Calculated properties

Crystal	Space group	System	Method	Remark	Calculated total extent of surface states into the band gap [eV]	Calculated intrusion of filled surface bands into the bulk gap [eV]	Calculated extent of unoccupied surface states into the band gap [eV]
CdBeTe2	I-42d	-	a search for surface states (r2SCAN+rVV10)	may differ on a face or cut of like energy	0.00	0.00	0.00
SrSiO2(OH)2	P212121	face: (1 0 0)	a search for surface states (r2SCAN)	-	0.89	0.70	0.19